Calculated properties

Formula, Symmetry, Theory, Result
LiCuFeSnS4, No. 6, r2SCAN meta-GGA, density 3.97 g/cm³; energy above competing phases 99 meV/atom; cohesive energy 3.78 eV/atom; states at Fermi level 0.03 per eV per atom
K2MgSb, Cmcm, r2SCAN meta-GGA, shear modulus 9 GPa; Young's modulus 22 GPa